Formula & System & Theory & Remark & Length of the new silicon–fluorine bond in the reaction product [Å] \\
\hline
β-Si$_{3}$N$_{4}$(0001) (NH$_{2}$: 6.0 nm⁻², NH: 6.0 nm⁻²) & etch step (*N)2(*NH)Si(CF3) + HF(g) → (*N)2(*NH)SiF + CHF3(g) (HF replacing CF3), 1.50 nm² cell & r2SCAN+rVV10 & - & 1.61 \\
α-cristobalite SiO$_{2}$(101) surface with 4.9 NH$_{2}$ groups per nm² & etch step (*O)3Si(NH2) + HF(g) + NH3(g) → (*O)3SiF + NH3(g) + NH3(g) (HF replacing NH2, with NH3 as the proton's relay), 1.63 nm² cell & r2SCAN+rVV10 & the surface is metastable, as it has a lower form & 1.58 \\